Q: What does PET-OMAD-S (machine-learned potential) give for NaLiTeO4 [No. 82] (uniaxial [110] strain of +2.4%, laterally clamped)?
A: The lowest optical phonon at the zone centre (negative if imaginary) is 138.4 cm⁻¹.

Task: estimate the LDA (VWN) result for 1T-vanadium disulfide [No. 164] ([11-20], [0001] shear strain component = +3.38%).
Answer: magnetic moment 0.0 μB/atom

Q: What does r2SCAN+D3(BJ) give for Sn3S2Se4 [No. 156] (remark: without LO-TO splitting)?
A: The highest zone-center phonon is 325 cm-1.

Task: estimate the DFT-r2SCAN result for ordered Sc0.8Ga0.2N [No. 166].
Answer: volume 11 Å³/atom

Task: estimate the DFT-r2SCAN result for SrAg2Se2 [No. 164] (at the lattice parameters of SrAg2S2) (remark: without LO-TO splitting).
Answer: highest zone-center phonon 189 cm-1

Task: estimate the PET-OMAD-S (machine-learned potential) result for Zr5Mo2 [No. 139].
Answer: shear modulus (Hill average) 20.37 GPa, Young's modulus (Hill average) 57.21 GPa, elastic constant C11 144.2 GPa, elastic constant C12 94.64 GPa, elastic constant C13 77.65 GPa and elastic constant C33 117.3 GPa

Q: What does DFT-PBEsol give for RuAgBi2O6 [No. 146] (remark: without LO-TO splitting)?
A: The highest zone-center phonon is 576 cm-1.

Q: What does DFT-r2SCAN give for Ga3BP3As [No. 38] (at the lattice parameters of Ga3BP3Sb) (remark: doubtful)?
A: The mean electronic relative permittivity is 10.60 and the long-wavelength refractive index (mean over directions) is 3.256.

Task: estimate the rVV10 result for La2YCl3 [No. 12].
Answer: density 4.272 g/cm³, mean distance to the nearest neighbour 2.786 Å, lattice constant a 6.805 Å, lattice constant b 11.69 Å, lattice constant c 9.430 Å and β of the conventional cell 101.3 °

Task: estimate the PET-OMAD-S (machine-learned potential) result for Cd2AgZn [Pm].
Answer: shear modulus (Hill average) 12.36 GPa, Young's modulus (Hill average) 35.25 GPa, Poisson's ratio (Hill average) 0.426, longitudinal speed of sound in a polycrystal 3.210 km/s, transverse speed of sound in a polycrystal 1.155 km/s and elastic Debye temperature 149.5 K

Q: What does DFT-HSE06 give for ZrGe2 [Fddd]?
A: The computed band gap is 0.0 eV.
When ZrGe2 (oC12 (ZrSi2), Cmcm) is measured, the band gap is 0 eV (a metal, no gap).

Q: What does SevenNet-0 (machine-learned potential) give for CuCd2InS4 [No. 121]?
A: The shear modulus (Hill average) is 16.87 GPa, the Young's modulus (Hill average) is 45.80 GPa, the elastic constant C11 is 65.05 GPa, the elastic constant C12 is 46.76 GPa, the elastic constant C13 is 46.97 GPa and the elastic constant C33 is 70.19 GPa.